Compound  Space group  Case  Method  Remark  Effective activation energy at 300 °C of diffusion by the Nb vacancy, formation plus migration (along c) [eV]  Effective activation energy at 300 °C of diffusion by the Si antisite-vacancy pair, formation plus migration (along c) [eV]  Effective activation energy at 300 °C of diffusion by the divacancy, formation plus migration (along c) [eV]
NbSi2  P6222  0.2 at.% excess Nb  RPBE + dilute-defect thermodynamics  the same calculation in r2SCAN missed its lab check on diffusion in compounds; a lower path may exist  8.75  13.85  7.59